Calculated properties

Calculations on monoclinic Ag3NaFr4S4 (space group C2/m, No. 12) with r²SCAN yield an electron band mass of 0.52 m₀.

Calculations on BaPbHf2O6 (space group Fm-3m) with GGA-PBEsol yield an electron band mass of 0.36 m₀.

With GGA-PBEsol, we obtain for orthorhombic Pt2Pd2Zr3As4 (space group Fmm2, No. 42) an electron band mass of 0.37 m₀.

With TASK, we obtain for monoclinic PbSn2Cd3Na3K3S12 (space group C2, No. 5) (remark: doubtful) an electron band mass of 2.39 m₀.

Calculations on rhombohedral CuRbCs4Sb2 (space group R-3m, No. 166) with r²SCAN yield an electron band mass of 0.23 m₀.

Calculations on monoclinic AlAgS2O8 (space group C2/m, No. 12) with mBJ yield an electron band mass of 0.65 m₀.

With GGA-PBEsol, we obtain for tetragonal BiGaNi2Hf2 (space group I-42d, No. 122) an electron band mass of 0.51 m₀.

With r²SCAN, we obtain for monoclinic Ba2SiSe3S2 (space group Cm, No. 8) an electron band mass of 1.30 m₀.

Calculations on Al4NPAs2 (space group I-42m) with WC yield an electron band mass of 0.19 m₀.

Calculations on hexagonal ordered In0.5Ga0.5Se0.5Te0.5 (space group P63mc, No. 186) with MS1 yield an electron band mass of 0.12 m₀.

With r²SCAN, we obtain for orthorhombic MgPbBaF6 (space group Cmcm, No. 63) an electron band mass of 0.81 m₀.

With r²SCAN, we obtain for monoclinic ordered AuCuAl0.5In1.5Te4 (space group C2, No. 5) an electron band mass of 0.04 m₀.